Ba1 O6 Ru1 V1(11-20) slab (P312, #149), thickness t = 10.2 Å by HSE12 (remark: not the ground state) => E_vac − E_CBM 4.2 eV
In2 La1 Pd4 Sr9 (C2/m, #12), large pair separation by r2SCAN meta-GGA => closest separation of the La atom pair 5.567 Å
Hf1 O1 Zr3 (R-3m, #166) by optPBE-vdW => mean density of states in a window of roughly ±0.4 eV centred on EF 0.855 states/eV per atom
As2 C2 Nb3 Ti1(11-20) slab (P3m1, #156), thickness t = 6.5 Å by r2SCAN meta-GGA => mean nearest-neighbour (NN) spacing 2.234 Å, slab thickness between the outermost nuclei 5.667 Å, min. internuclear distance 2.090 Å
Cu4 In2 Sb1 Sn1 (Pm, #6) by DFT-LDA (remark: doubtful: it includes the strain energy of another functional's geometry) => Cu2InSn–Cu2InSb mixing energy (Pmc21 endmembers as reference) 1.512 meV per atom
Al1 Ru4 Ta2 Ti1(11-20) slab (R-3m, #166), thickness t = 8.7 Å by r2SCAN meta-GGA => mean density of states in a window of roughly ±0.2 eV centred on EF 0.540 states/eV per atom
Ca10LiIn (P-1) by r2SCAN meta-GGA => Ca5In–Ca5Li mixing energy (C2/m endmembers as reference) -1.872 meV per atom
Ca1 Ga4 Ni1 (Pmma, #51) by HSE06 hybrid DFT => mean density of states in a window of roughly ±0.4 eV centred on EF 0.255 states/eV per atom